{"formula": "Sn₆Ge₃Si₅", "sg": "P1, triclinic", "case": "neutral Va_Sn defect (site 6 of 6), 28-atom host supercell, chemical potentials taken from the elemental phases", "xc": "r²SCAN", "defect formation energy [eV]": 1.29}